Computed values

Within HISS, monoclinic Mg$_{2}$Rh in C2/m is found to have a volume of 17.0 Å³ per atom.
MgTi2Cu3 in P4/mmm was studied in GGA-PBEsol, where its volume equals 14.4 Å³ per atom.
La2FeAlO6 in I4/m (-1.5% biaxial strain in the (001) plane) was studied in r²SCAN+rVV10 (remark: not the ground state), where its volume equals 11.2 Å³ per atom.
Within MS2, cubic Mg$_{3}$GeN in Pm$\bar{3}$m is found to have a volume of 15.2 Å³ per atom.
LaRhP in I41md was studied in optB88-vdW, where its volume equals 20.7 Å³ per atom.
rhombohedral ScGaAl$_{2}$N$_{4}$ in R3m ((0001) biaxial strain, ε = +1.5%) was studied in LDA, where its volume equals 11.6 Å³ per atom.
trigonal MgCdZnO$_{3}$ in P3m1 (+1.5% [1$\bar{1}$00] uniaxial strain) was studied in r²SCAN-L, where its volume equals 13.4 Å³ per atom.
monoclinic Sn$_{4}$Se$_{3}$S in Cm was studied in GGA-PBEsol, where its volume equals 30.9 Å³ per atom.